DFT results

Crystal	Functional	Remark	Eth (thermochemical, 0 K) [eV]
gas-phase dissociative electron attachment e⁻ + SiH(NsBu2) → SiH⁻ + NsBu2	ωB97M-V//ωB97X-D3(BJ)	not checked against measurements	2.88
dissociative ionization of gas-phase CHFI by electron impact to give CHI⁺ + F + 2e⁻	r2SCAN-D4//ωB97X-D3(BJ)	not checked against measurements	13.51